Computed values

With HSE06 + spin-orbit coupling, we obtain for the InₓGa₁₋ₓAs (x = 0.125)/In₀.₁₈₇₅Al₀.₃₁₂₅Ga₀.₅As₀.₈₇₅Sb₀.₁₂₅ interface grown on In₀.₂₅Al₀.₇₅As(001) a conduction band step from In₀.₁₂₅Ga₀.₈₇₅As to In₀.₁₈₇₅Al₀.₃₁₂₅Ga₀.₅As₀.₈₇₅Sb₀.₁₂₅ of 0.327 eV, a valence band step from In₀.₁₈₇₅Al₀.₃₁₂₅Ga₀.₅As₀.₈₇₅Sb₀.₁₂₅ to In₀.₁₂₅Ga₀.₈₇₅As of 0.0469 eV, a calculated band gap Eg of In₀.₁₂₅Ga₀.₈₇₅As of 0.903 eV and a calculated band gap Eg of In₀.₁₈₇₅Al₀.₃₁₂₅Ga₀.₅As₀.₈₇₅Sb₀.₁₂₅ of 1.28 eV. Calculations on In0.0625Al0.4375Ga0.5Sb/AlSb on In0.1875Ga0.8125Sb(001) with HSE06 + spin-orbit coupling yield a conduction band step from In₀.₀₆₂₅Al₀.₄₃₇₅Ga₀.₅Sb to AlSb of 0.174 eV, a valence band step from AlSb to In₀.₀₆₂₅Al₀.₄₃₇₅Ga₀.₅Sb of 0.278 eV, a calculated band gap Eg of In₀.₀₆₂₅Al₀.₄₃₇₅Ga₀.₅Sb of 1.05 eV and a calculated band gap Eg of AlSb of 1.50 eV. Calculations on the YₓBi₁₋ₓScO₃ (x = 0.5)/Ba₀.₅Ca₀.₅Zr₀.₂₅Hf₀.₇₅O₃ interface grown on SrZr₀.₇₅Sn₀.₂₅O₃(001) with a dielectric-dependent hybrid + spin-orbit coupling (remark: this method failed a lab check: barrier for electrons) yield a conduction band step from Y₀.₅Bi₀.₅ScO₃ to Ba₀.₅Ca₀.₅Zr₀.₂₅Hf₀.₇₅O₃ of 0.562 eV. Calculations on the Ge/InₓGa₁₋ₓP (x = 0.5625) interface grown on Ge(110) with HSE06 + spin-orbit coupling (remark: this method failed a lab check: barrier for electrons) yield a conduction band step from Ge to In₀.₅₆₂₅Ga₀.₄₃₇₅P of 0.178 eV. With HSE06 + spin-orbit coupling, we obtain for the ZnₓCd₁₋ₓSe (x = 0.375)/Zn₀.₆₈₇₅Cd₀.₃₁₂₅S₀.₃₇₅Se₀.₅Te₀.₁₂₅ interface grown on InP(001) a conduction band step from Zn₀.₃₇₅Cd₀.₆₂₅Se to Zn₀.₆₈₇₅Cd₀.₃₁₂₅S₀.₃₇₅Se₀.₅Te₀.₁₂₅ of 0.274 eV, a valence band step from Zn₀.₆₈₇₅Cd₀.₃₁₂₅S₀.₃₇₅Se₀.₅Te₀.₁₂₅ to Zn₀.₃₇₅Cd₀.₆₂₅Se of -0.133 eV, a calculated band gap Eg of Zn₀.₃₇₅Cd₀.₆₂₅Se of 1.62 eV and a calculated band gap Eg of Zn₀.₆₈₇₅Cd₀.₃₁₂₅S₀.₃₇₅Se₀.₅Te₀.₁₂₅ of 1.76 eV. With HSE06 + spin-orbit coupling, we obtain for the GaAs/In₀.₄₃₇₅Al₀.₅Ga₀.₀₆₂₅As₀.₆₈₇₅P₀.₃₁₂₅ interface grown on GaAs(001) a conduction band step from GaAs to In₀.₄₃₇₅Al₀.₅Ga₀.₀₆₂₅As₀.₆₈₇₅P₀.₃₁₂₅ of 0.237 eV, a valence band step from In₀.₄₃₇₅Al₀.₅Ga₀.₀₆₂₅As₀.₆₈₇₅P₀.₃₁₂₅ to GaAs of 0.299 eV, a calculated band gap Eg of GaAs of 1.30 eV and a calculated band gap Eg of In₀.₄₃₇₅Al₀.₅Ga₀.₀₆₂₅As₀.₆₈₇₅P₀.₃₁₂₅ of 1.84 eV. Calculations on the AlP/In₀.₂₅Al₀.₃₇₅Ga₀.₃₇₅P interface grown on AlAs₀.₄₃₇₅P₀.₅₆₂₅(001) with HSE06 + spin-orbit coupling yield a conduction band step from AlP to In₀.₂₅Al₀.₃₇₅Ga₀.₃₇₅P of 0.413 eV, a valence band step from In₀.₂₅Al₀.₃₇₅Ga₀.₃₇₅P to AlP of -0.322 eV, a calculated band gap Eg of AlP of 2.08 eV and a calculated band gap Eg of In₀.₂₅Al₀.₃₇₅Ga₀.₃₇₅P of 2.17 eV. Calculations on the InₓGa₁₋ₓAs (x = 0.6875)/In₀.₃₇₅Al₀.₆₂₅As₀.₅₆₂₅P₀.₄₃₇₅ interface grown on In₀.₅Al₀.₅As(001) with HSE06 + spin-orbit coupling yield a conduction band step from In₀.₆₈₇₅Ga₀.₃₁₂₅As to In₀.₃₇₅Al₀.₆₂₅As₀.₅₆₂₅P₀.₄₃₇₅ of 0.840 eV, a valence band step from In₀.₃₇₅Al₀.₆₂₅As₀.₅₆₂₅P₀.₄₃₇₅ to In₀.₆₈₇₅Ga₀.₃₁₂₅As of 0.443 eV, a calculated band gap Eg of In₀.₆₈₇₅Ga₀.₃₁₂₅As of 0.479 eV and a calculated band gap Eg of In₀.₃₇₅Al₀.₆₂₅As₀.₅₆₂₅P₀.₄₃₇₅ of 1.76 eV.